Simulation summary

Task: estimate the HSE12s result for cubic ZrCo3B (Pm-3m, cubic) (with the lattice vectors of ZrRh3B).
Answer: magnetic moment 1.27 μB per atom

Q: What does r2SCAN meta-GGA give for tetragonal MoGeSi (P4/mmm, tetragonal)?
A: The resistivity times mean free path, ρλ (along c) is 51.98 10⁻¹⁶ Ω m².

Task: estimate the r2SCAN meta-GGA result for orthorhombic Hf2GeTiO8 (Cmmm, orthorhombic).
Answer: formation energy -3.19 eV per atom

Q: What does DFT-LDA give for hexagonal CuAg (P-6m2, hexagonal)?
A: The elastic constant C13 is 109.8 GPa, the elastic constant C33 is 250.0 GPa, the elastic constant C44 is 42.37 GPa, the Poisson's ratio (Hill average) is 0.368, the longitudinal speed of sound in a polycrystal is 4.541 km/s and the transverse speed of sound in a polycrystal is 2.075 km/s.

Task: estimate the GGA-PBEsol result for monoclinic AgInSTe (Cc, monoclinic).
Answer: elastic Debye temperature 181.2 K

Task: estimate the r2SCAN meta-GGA result for stannite Cu2ZnGeSe4 (I-42m) (on the lattice of Cu2ZnSnSe4).
Answer: mean distance to the nearest neighbour 2.455 Å and mean distance from the Ge site to its 4 nearest neighbours 2.453 Å

Task: estimate the GGA-PBEsol result for HfIrRhNi (Pmmm).
Answer: volume 14.2 Å³ per atom

Q: What does GGA-PBEsol give for tetragonal ordered Cs1.5K0.5PtH2 (P-4m2, tetragonal) (with the lattice vectors of KRb3Pt2H4)?
A: The calculated band gap is 1.66 eV.

Task: estimate the HSE06 hybrid DFT result for hexagonal V4C2AsSe (P-6m2, hexagonal) (remark: doubtful: it includes the strain energy of another functional's geometry).
Answer: formation energy -0.65 eV per atom

Q: What does PET-MAD-S 1.6 (machine-learned potential) give for trigonal ordered Cd0.25Hg0.375Zn0.375S (P3m1, trigonal)?
A: The lowest optical phonon at the zone centre (negative if imaginary) is 17.10 cm⁻¹, the mean lattice thermal conductivity at 300 K is 1.184 W/(m K), the lattice thermal conductivity across the c axis at 300 K is 1.461 W/(m K), the lattice thermal conductivity along the c axis at 300 K is 0.629 W/(m K) and the mean lattice thermal conductivity at 300 K with a single isotope of each element is 1.202 W/(m K).

Q: What does PBE0-1/3 give for hexagonal LiBa2AgAs2 (P-6m2, hexagonal)?
A: The volume is 27.3 Å³ per atom.

Task: estimate the PET-OMat-S (machine-learned potential) result for orthorhombic Nb2AlSiGe (Imm2, orthorhombic).
Answer: formation energy -0.30 eV per atom